Calculated properties

Formula	Case	Theory	Remark	Zr 3d5/2 XPS binding energy referred to the vacuum level of the surface before adsorption and calibrated to a single measured peak [eV]
clean monoclinic ZrO₂(1̄11) slab	surface Zr atom (bonded to 6 O, and to Cl of the adsorbate; 1.3 Å below the adsorbate-free surface's top heavy atom; one of 4 alike) beside reacted SiCl4 (split into Cl3Si (on O and Zr) and Cl (on Zr)), coverage 0.75 per nm²	HSE06 ΔSCF on r2SCAN+rVV10 geometries	its lab check passed, but had no case like this; its calibration, in a metal, may not carry over; other products may be lower; less sure for a transition metal in a compound	186.83